DFT results

crystal	case	method	remark	result
CHCH$_2$CCCH on the (211) surface of rhodium	-	rev-vdW-DF2	-	q$_{Bader}$(ads) -0.66 e; Δφ on adsorption at 1.07 nm² per adsorbate -0.48 eV; highest harmonic wavenumber of the adsorbate 2942 cm⁻¹
Ru(acac) adsorbed on Ru(10-15)	acac: acetylacetonate	rev-vdW-DF2	-	q$_{Bader}$(ads) -0.66 e; Δφ on adsorption at 1.35 nm² per adsorbate -0.49 eV; highest harmonic wavenumber of the adsorbate 3067 cm⁻¹
HCOOH on F/Mo(110) at an F precoverage of 7.1 atoms/nm²	cell cross-section 1.12 nm^2	rev-vdW-DF2	the layer rearranges into a higher form than its reference, and a lower one may exist	q$_{Bader}$(ads) -0.86 e; ΔΦ$_{ads}$ -0.58 eV; highest harmonic wavenumber of the adsorbate 3484 cm⁻¹
SiMe3F adsorbed on bare α-Al2O3(0001)	coverage 0.73 per nm², intact	r2SCAN+rVV10	at best metastable, as a reacted form is lower in r2SCAN+rVV10	total Bader charge summed over the adsorbate atoms, net of nuclear charge -0.01 e; shift in the local vacuum level above the surface upon adsorption -0.73 eV
HfBr$_4$ on β-Si$_3$N$_4$(0001) with surface coverages of 6.0 NH$_2$/nm² and 6.0 NH/nm²	non-dissociative adsorption, θ = 0.67 nm⁻²	r2SCAN+rVV10	-	total Bader charge summed over the adsorbate atoms, net of nuclear charge -0.14 e; shift in the local vacuum level above the surface upon adsorption 1.43 eV
SnCl$_4$ on θ = 0.25 ML O (fcc hollows, 2×2) on Ir(111)	non-dissociative adsorption, θ = 0.98 nm⁻²	r2SCAN+rVV10	at best metastable, as a reacted form is lower in r2SCAN+rVV10	total Bader charge summed over the adsorbate atoms, net of nuclear charge -0.21 e; change in work function on adsorption (ΔΦ) 0.53 eV
MoO2(NH3)Br2 adsorbed on Mo/N-terminated β-Mo2N(001)	-	rev-vdW-DF2	-	q$_{Bader}$(ads) -1.36 e; Δφ on adsorption at 1.08 nm² per adsorbate -0.61 eV; highest harmonic wavenumber of the adsorbate 3482 cm⁻¹
HfF4 adsorbed on α-cristobalite SiO2(101) with 2.4 OSiMe3 and 2.4 OH per nm²	coverage 0.61 per nm², intact	r2SCAN+rVV10	distant slab atoms move, so it may depend on the cell's size; one of several forms of this termination	total Bader charge summed over the adsorbate atoms, net of nuclear charge -0.08 e; shift in the local vacuum level above the surface upon adsorption 0.40 eV